formula  space group  method  remark  Debye temperature from elastic wave velocities [K]
ordered Cs0.5Rb0.5VN2  F-43m  DFT (PBEsol)  -  390.6
Ba1 Ga1 O1 P1  P3m1  DFT (PBEsol)  -  300.8
NiPt3Au4  R-3m  MACE-MPA-0 (machine-learned potential)  -  205.2
In3AlP2Sb2  Pm  MACE-MPA-0 (machine-learned potential)  -  239.2
In5As2Sb3  Imm2  PET-OMAD-S (machine-learned potential)  -  206.2
CdIn4P4Se  R3m  DFT (PBEsol)  -  267.7
Ta2CrCo3  R-3m  DFT (PBEsol)  -  462.4
C2 Ca1 Ni1  Amm2  r2SCAN meta-GGA  -  628.2
ordered GaP0.6As0.4  Imm2  GFN1-xTB (tight binding)  -  335.4
Bi1 Sc2 Se1  R-3m  rev-vdW-DF2  -  284.5
Fe3 Hf2 Ru3 Sn3 Ti1  Imm2  DFT (PBEsol)  -  418.0
Cr1 Ta10 V1  C2/m  DFT (PBEsol)  -  254.9
ordered In0.75Al0.25As0.5Sb0.5  Cmm2  DFT (PBEsol)  -  227.8
Al2 In1 N3  Cmc21  PET-OMAD-S (machine-learned potential)  -  625.4
As2 Ga1 In2 P1  Imm2  DFT (PBEsol)  -  281.9
Mg3 Pd3 Zn2  Immm  DFT (PBEsol)  -  336.7
InSbO3  R3m  DFT (PBEsol)  -  270.4
Ag1 Br1 Cl3 In1  P1  DFT-LDA  -  101.7
Hg3 S7 Zn4  I-4m2  DFT (PBEsol)  -  243.2
Ba1 Bi1 Cd1 H1  P3m1  DFT (PBEsol)  -  200.7
Al2 Si4 Ta3  C2  DFT (PBEsol)  -  512.1
In2AlPAs2  Cm  PET-OMAD-S (machine-learned potential)  -  280.0
In2GaAlSb4  Pm  PET-OMat-S (machine-learned potential)  -  210.9
Na4BaAs2  R-3m  vdW-DF-cx  -  251.5
Ge1 Ir3  I4/mcm  DFT (PBEsol)  -  352.5
Al1 Hg1 I1 Se1  P3m1  DFT (PBEsol)  doubtful: it relaxed to a cell whose proportions differ from the given one's by over 8%  138.0
C1 Nb1 W2  Cmcm  DFT (PBEsol)  -  404.1
S1 Sr3 Te2  P-3m1  r2SCAN meta-GGA  -  242.5
O6 Pb2 Ti1  P-31m  WC  -  425.7
Al1 As1 B3 P3  Pmm2  GFN1-xTB (tight binding)  -  649.9
Cl5 Cs2 S1 Ta1  I4mm  DFT (PBEsol)  -  128.8
Ge1 Hf1 O6 Sn1  P312  DFT (PBEsol)  -  535.8